DFT results

formula	symmetry	system	functional	remark	electronic density of states near the Fermi level (within about 0.2 eV) [states/eV per atom]
RbSn3	P63/mmc	(0001) surface, 8.1 Å film	GGA-PBEsol	doubtful	0.398
PdTe<sub>2</sub> (10-10) surface	P-3m1	d<sub>slab</sub> = 17.5 Å	LDA	-	0.458
Co<sub>2</sub>HfSi<sub>2</sub> (100) surface	I4/mmm	d<sub>slab</sub> = 5.5 Å	GGA-PBEsol	-	1.012
HgTe (100) surface	I-4m2	d<sub>slab</sub> = 11.8 Å	r2SCAN+rVV10	-	0.299
ZrCuInBi (100) surface	P4/nmm	d<sub>slab</sub> = 6.3 Å	PW91	-	0.615
Be<sub>2</sub>Mn (10-10) surface	P6<sub>3</sub>/mmc	d<sub>slab</sub> = 10.7 Å	GGA-PBEsol	doubtful	0.765
TaSiC<sub>2</sub> (11-20) surface	R3m	d<sub>slab</sub> = 8.0 Å	GGA-PBE	-	0.225
CuPt (110) surface	P4/mmm	d<sub>slab</sub> = 9.8 Å	GGA-PBEsol	doubtful	0.979